First-principles data

transition-state theory on optB88-vdW//r²SCAN+rVV10 gives the reaction O-H* + Mo(cht)(CO)3 → O-Mo(CO)3(cht·H)* (Mo(cht)(CO)3 = tricarbonyl(cycloheptatriene)molybdenum) on amorphous HfO2 with 6.7 OH per 100 Å² of surface (in-plane cell area 1.19 nm², pressure of the gas 10 Pa) (remark: r2SCAN+rVV10 missed its lab check on sticking probabilities; a higher saddle may lie on the way; a lower path may exist; one patch of a glass that a learned potential made; with estimated vibrations) a log10 of the rate constant of the reaction from the adsorbed state in s⁻¹ (250 °C) of -3.6.
transition-state theory on rev-vdW-DF2//r²SCAN+rVV10 gives the reaction C12H28NSi* + H2 → SiMe2(nOct)(NMe2) + H* at a full inhibitor layer of (dimethylamino)dimethyl(octyl)silane (bound by SiMe2(nOct)(NMe2) → SiC12H28N* + ½ H2; 1.1 per nm²) on clean (100) surface of TiN (in-plane cell area 1.78 nm², pressure of the gas 10 Pa) (remark: r2SCAN+rVV10 missed its lab check on layers' densities and losses; the reference surface relaxed to a lower form) a Arrhenius activation energy of desorption of the gaseous product (250 °C) of 1.81 eV and a log10 of the rate constant of desorption of the gaseous product in s⁻¹ (250 °C) of 3.3.
transition-state theory on optB88-vdW//r²SCAN+rVV10 predicts that tris(methylcyclopentadienyl)yttrium adsorbed on a full inhibitor layer of (dimethylamino)trimethylsilane (bound by SiMe3(NMe2) + H* → SiC3H9* + C2H7N; 2.8 per nm²) on amorphous SiO2 with 4.1 OH per 100 Å² of surface (lateral cell area: 1.45 nm²) (remark: not checked against measurements; one patch of a glass that a learned potential made; the slab has a lower form; with estimated vibrations) has a Arrhenius activation energy of molecular desorption (250 °C) of 0.93 eV, a log10 of the rate constant of molecular desorption in s⁻¹ (150 °C) of 7.1, a log10 of the rate constant of molecular desorption in s⁻¹ (250 °C) of 9.3 and a log10 of the rate constant of molecular desorption in s⁻¹ (350 °C) of 10.7.
optB88-vdW//r²SCAN+rVV10 predicts that an inhibitor layer of butanethiol (bound by BuSH → C4H9S* + ½ H2) on Ru (10-10), bare (lateral cell area: 0.92 nm²) (remark: r2SCAN+rVV10 missed its lab check on layers' densities and losses; its electronic state is in doubt) has a saturation coverage (until sites run out or further molecules gain over 2.0 eV less than the first) of 6.5 molecules per nm².
r²SCAN+rVV10 predicts that the reaction HfCl4 → HfCl3* + Cl* at a full inhibitor layer of 1,2-ethanedithiol (bound by ethanedithiol → C2H5S2* + ½ H2; 3.4 per nm²), less one molecule per cell, on W (110), bare (lateral cell area: 1.48 nm²) (remark: an unconfirmed saddle) has a reacting Hf-Cl distance at the transition state of 3.23 Å, a reacting Hf-W distance at the transition state of 3.29 Å and a reacting Cl-W distance at the transition state of 2.70 Å.
transition-state theory on rev-vdW-DF2//r²SCAN+rVV10 gives MoO2Cl2 adsorbed on a full inhibitor layer of aniline (bound by aniline → C6H6N* + ½ H2; 3.7 per nm²) on Cu (110), bare (in-plane cell area 1.08 nm², pressure of the gas 10 Pa) (remark: not checked against measurements; it binds more strongly between the inhibitors; rates may be too high at low temperature; with estimated vibrations) a log10 of the equilibrium fractional coverage by the intact molecule, ignoring reactions (400 °C) of -8.9.